r2SCAN run on Sc4AgAl3 [Pmmm, orthorhombic] finished: formation energy = -0.42 eV per atom
r2SCAN run on Ni3Pd7 [C2/m, monoclinic] finished: formation energy = 0.01 eV per atom
r2SCAN run on ZrNiAl3 [Pnma, orthorhombic] finished: formation energy = -0.60 eV per atom
r2SCAN run on Fe3RhO [Pm-3m] finished: formation energy = -0.30 eV per atom
r2SCAN run on BaYCuO3 [Cmcm, orthorhombic] finished: formation energy = -2.63 eV per atom
r2SCAN run on KLa2PtO5 [P4/mbm] finished: formation energy = -2.52 eV per atom
r²SCAN+rVV10 run on InIr4Te8 [F-43m, cubic] finished: formation energy = -0.27 eV per atom
r2SCAN run on Y2MgRh2 [Immm, orthorhombic] finished: formation energy = -0.75 eV per atom
r²SCAN+U+rVV10 run on RbCu2SnCl8 [P-1] finished: formation energy = -1.16 eV per atom
r2SCAN run on SrNi2Al [R-3m, rhombohedral] finished: formation energy = -0.32 eV per atom
r²SCAN+rVV10 run on La2SiTe [P63/mmc] finished: formation energy = -1.32 eV per atom
r2SCAN run on Ca4AlTi3Si4O19F [P-1, triclinic] finished: formation energy = -3.35 eV per atom
r2SCAN run on LiAtO3 [P63, hexagonal] finished: formation energy = -0.99 eV per atom
r²SCAN+U run on MnCrO4 [C2/m, monoclinic] finished: formation energy = -1.87 eV per atom
r²SCAN+rVV10 run on IrTe5 [C2/m, monoclinic] finished: formation energy = -0.12 eV per atom
r2SCAN run on Mg4In5 [I4/mmm, tetragonal] finished: formation energy = -0.08 eV per atom
r2SCAN run on SrRhCu2 [R3m, rhombohedral] finished: formation energy = -0.13 eV per atom
r²SCAN+U run on Cs2HgPu3O12 [P-1, triclinic] finished: formation energy = -2.18 eV per atom
r2SCAN run on ScZr2Nb [P4/mmm, tetragonal] finished: formation energy = 0.10 eV per atom
r2SCAN run on Tl3Cu2ZnF9 [P-3m1, trigonal] finished: formation energy = -2.02 eV per atom
r²SCAN+rVV10 run on RbGaSnTe3 [Cmcm] finished: formation energy = -0.63 eV per atom
r2SCAN run on SrPtZn2Ge [Imm2, orthorhombic] finished: formation energy = -0.55 eV per atom
r2SCAN run on Ce2W2N5H [Amm2, orthorhombic] finished: formation energy = -1.10 eV per atom
r²SCAN+rVV10 run on InCSO3F3 [P-1] finished: formation energy = -1.47 eV per atom
r2SCAN run on VMoCr14 [Cmmm, orthorhombic] finished: formation energy = 0.02 eV per atom
r2SCAN run on Ag2VO2(PO4) [C2/m, monoclinic] finished: formation energy = -1.82 eV per atom
r2SCAN run on VMn4Co10Ga5 [R-3m, rhombohedral] finished: formation energy = -0.25 eV per atom
r²SCAN+rVV10 run on Cs2NaSb [P63/mmc] finished: formation energy = -0.57 eV per atom
r2SCAN run on Y4PtAsS2 [P2/m] finished: formation energy = -1.87 eV per atom
r²SCAN+rVV10 run on FrNa5P2 [Immm, orthorhombic] finished: formation energy = -0.40 eV per atom
r²SCAN+rVV10 run on Tl2CaNb2O7 [C2/m, monoclinic] finished: formation energy = -2.54 eV per atom
r2SCAN run on Sc2RhPdGa4 [Amm2, orthorhombic] finished: formation energy = -0.80 eV per atom